Calculations on hexagonal K₃As (space group No. 194) with r2SCAN+rVV10 yield a bulk modulus of 15 GPa.

With DFT (r2SCAN), we obtain for monoclinic Ac₂SiO₅ (space group No. 14) a bulk modulus of 95 GPa.

With DFT (r2SCAN), we obtain for rhombohedral Rh₄Zn₃Sn (space group No. 166) a bulk modulus of 192 GPa.

With DFT (r2SCAN), we obtain for tetragonal MoFe₃Al₆Si₂ (space group No. 123) a bulk modulus of 141 GPa.